Task: estimate the r2SCAN result for LaRu₂GeN in Cmcm.
Answer: Im ε_inter at ħω = 0.5 eV 42, Im ε_inter at ħω = 0.75 eV 36, Im ε_inter at ħω = 1 eV 33, Im ε_inter at ħω = 1.25 eV 28, Im ε_inter at ħω = 1.5 eV 26 and Im ε_inter at ħω = 2 eV 22

Task: estimate the r2SCAN result for NaNbB₄ in P6/mmm.
Answer: Im ε_inter at ħω = 0.5 eV 18, Im ε_inter at ħω = 0.75 eV 16, Im ε_inter at ħω = 1 eV 14, Im ε_inter at ħω = 1.25 eV 15, Im ε_inter at ħω = 1.5 eV 15 and Im ε_inter at ħω = 2 eV 15

Q: What does r2SCAN give for PdCu₂Zn₂ in Immm?
A: The Im ε_inter at ħω = 3 eV is 9.2 and the Im ε_inter at ħω = 5 eV is 6.6.

Task: estimate the r2SCAN result for Ca3Pt8In in R3m.
Answer: Im ε_inter at ħω = 3 eV 16 and Im ε_inter at ħω = 5 eV 7.1